Simulation summary

Within DFT-r2SCAN, Sn3In2RuNb (space group No. 47) is found to have a total magnetic moment per atom of 0.00 μB per atom.